Q: What does r2SCAN give for an O atom (bonded to 1 In and 3 Zn; 2.79 Å from the defect) at an O vacancy holding one H (charge -1; as H on metal; the missing O was bonded to 2 In, 1 Ga and 1 Zn; nearest metals Ga at 1.8 Å, Zn at 1.9 Å, In at 2.3 Å, In at 3.5 Å and In at 3.6 Å) in non-crystalline InGaZnO₄ formed by cooling at 270 kelvin per picosecond (remark: not checked against measurements; a learned potential made the glass; metals trap two of the electrons, and in HSE06 such forms are almost never as stable as charge +1; includes a lasting rearrangement of the glass; without the cell's charged background, about 0.2 eV higher per unit of positive charge; with the core hole its sign may differ)?
A: The initial-state O 1s binding-energy shift (relative to its element's mean in the defect-free film) is 0.24 eV and the initial-state O 1s binding-energy shift (relative to the same atom without the defect) is -0.03 eV.